rhombohedral ScAlO3 (scandium orthoaluminate) (R-3) | SevenNet-0 (machine-learned potential) (remark: without LO-TO splitting) | top zone-centre optical mode: 673 cm^-1
trigonal Hf3Ta2 (P3m1) | DFT (LDA) (remark: doubtful: it includes the strain energy of another functional's geometry) | formation energy per atom: 0.21 eV atom⁻¹